Zn2SnP2Te in I-4m2 by r²SCAN → shear modulus 36 GPa, Young's modulus 91 GPa
ThHg2 in P63/mmc by r²SCAN → density 13.56 g/cm³, energy above competing phases -57 meV/atom, cohesive energy 2.65 eV/atom, states at Fermi level 0.25 per eV per atom
CsLiMoO4 in F-43m by G0W0@r²SCAN (with r²SCAN's spin-orbit coupling added) → calculated least direct gap by G0W0 with spin-orbit coupling 7.14 eV, calculated excess of the least direct gap over the band gap by G0W0 with spin-orbit coupling 0.00 eV
(201) lithium metavanadate surface in Pbcn, #60 by r²SCAN (remark: perhaps lowered by a distortion) → surface energy 0.56 J/m²
BiSnTe in P3̄m1, #164 by r²SCAN → formation energy -0.10 eV per atom
ScAlN2 in Pna21 by HSE06 → calculated band gap 4.30 eV
(110) Ag₃AsSe₄ surface in Pmn2₁, #31 by r²SCAN+rVV10 → surface energy 0.35 J/m²
germanium(II) telluride in P6₃mc, #186 by r²SCAN+rVV10 → density 4.93 g/cm³, cohesive energy 3.11 eV/atom [measured: GeTe (R3m): cohesive energy = 589 kJ/mol (heats of formation); GeTe (rhombohedral, R3m): density = 6.19 g/cm³]
half-Heusler ScNiBi in F-43m, (110) surface, no spin by r²SCAN → surface energy 1.28 J/m²
Ti₃SiN₂ in P6₃/mmc, #194 by r²SCAN → bulk modulus 219 GPa
(011̄2) AuInO₂ surface in R3̄m, #166 by r²SCAN+rVV10 → surface energy 0.98 J/m²
NaZn₂ScO₄ in R3̄m, #166, temperature: 300 by Boltzmann equation in PET-MAD, on a structure that the potential relaxed and DFT didn't → mean lattice thermal conductivity at 300 K by the Boltzmann equation in a learned potential 12.59 W/(m K), lattice thermal conductivity in its best direction at 300 K by the Boltzmann equation in a learned potential 17.02 W/(m K), lattice thermal conductivity in its worst direction at 300 K by the Boltzmann equation in a learned potential 3.72 W/(m K), ratio of the best direction's lattice thermal conductivity to the worst's at 300 K by the Boltzmann equation in a learned potential 4.58, mean lattice thermal conductivity with one isotope of each element at 300 K by the Boltzmann equation in a learned potential 12.92 W/(m K), mean width of the phonons, as a share of their frequency, at 300 K by the Boltzmann equation in a learned potential 1.94 %
Rh₅Ge₃ in Pbam, #55 by r²SCAN → net magnetic moment 0.00 μB per atom
ordered In₀.₇₅Ga₀.₂₅P in I4̄2m, #121 by HSE06 → formation energy -0.37 eV per atom
MgSnP₂ in P4̄m2, #115, temperature: 300 by HSE06 → lattice thermal conductivity in its best direction at 300 K by the Boltzmann equation in HSE06 31.93 W/(m K), mean lattice thermal conductivity with one isotope of each element at 300 K by the Boltzmann equation in HSE06 30.95 W/(m K), share of the heat-carrying phonons' scattering that is by four-phonon collisions at 300 K by the Boltzmann equation in HSE06 8.2 %, free path beyond which half of the heat is carried at 300 K by the Boltzmann equation in HSE06 206.1 nm, lattice thermal conductivity along a at 300 K by the Boltzmann equation in HSE06 31.93 W/(m K), lattice thermal conductivity along b at 300 K by the Boltzmann equation in HSE06 31.93 W/(m K)
SnTaS₂ in P6₃/mmc, #194 by Meep, on r²SCAN+rVV10 → contrast of the mask's dense lines 94.8 %, mask's difference in best focus between two pitches 6.1 nm
silver diphosphide in P2₁/c, #14, temperature: 600, bands: hse06, doping: 21 by Boltzmann transport at a constant relaxation time (r²SCAN's bands fitted to HSE06's, with spin-orbit coupling) → Seebeck coefficient with 10²¹ electrons per cm³ at 600 K from the bands alone -105 μV/K, conductivity mass with 10²¹ electrons per cm³ at 600 K 0.82 mₑ, complexity factor with 10²¹ electrons per cm³ at 600 K 3.5, peak power factor with electrons at 600 K for 10 fs 37.5 μW/(cm K²), peak power factor with electrons at 600 K for 10 fs along the best axis 45.5 μW/(cm K²), ratio of the best axis's peak power factor with electrons at 600 K to the worst axis's at that doping 1.7
(101̄1) chromium dinitride surface in P6₃/mmc, #194, non-spin-polarized by r²SCAN (remark: may be polar) → surface energy 2.79 J/m²
BiZnAlS₄ in P4/nnc, #126, wavelength: 355, thickness: 2000, diameter: 80, bias: 5, gap: HSE06, bands: semilocal by AMSET (on r²SCAN's bands) → mobility of electrons in the photodiode 23.9 cm²/(V s), mobility of holes in the photodiode 5.1 cm²/(V s)
SrGaAsTe in Cmc21 by r²SCAN (remark: without LO-TO splitting) → highest zone-center phonon frequency 229 cm⁻¹
ordered In₀.₁₂₅Al₀.₈₇₅N in Cm, #8 by r²SCANh → calculated band gap 4.55 eV
perovskite calcium ferrate(IV) in Pnma, #62, (121) slab by r²SCAN → surface energy 0.98 J/m²
NaGaSi₃As₂ in R3m, #160 by r²SCAN → density 3.54 g/cm³, energy above competing phases 43 meV/atom, cohesive energy 3.64 eV/atom
orthorhombic MgGeN2 in Pna21, (210) surface by r²SCAN (remark: may be polar) → surface energy 2.05 J/m²